DFT results

Pb$_{4}$Mg$_{3}$S$_{7}$ in R-3m, neutral missing sulfur atom (VS) (site 2 of 4), 42-atom supercell; HISS+SOC; calculated widest gap near the Fermi level: 0.365 eV; calculated gap between filled and empty levels: 0.365 eV
InGa3N3As in Cm, (010) surface, 8.7 Å film; r2SCAN meta-GGA; ionization energy: 5.04 eV